First-principles data

Calculations on Mg3ZnSeTe3 (Cm, #8) (under biaxial strain of +1.5% in the (100) plane) with HSE06 yield a calculated minimum direct band gap of 2.468 eV, a strain energy Es of 3.271 meV per atom and an average of the two in-plane principal stresses (tension taken as positive) of 1.121 GPa.
Calculations on Sn3Ge2C (I-4m2, #119) (uniaxial strain ε = +1% along [001]) with HSE06 (remark: without LO-TO splitting) yield a highest optical phonon frequency at Γ of 468 cm-1.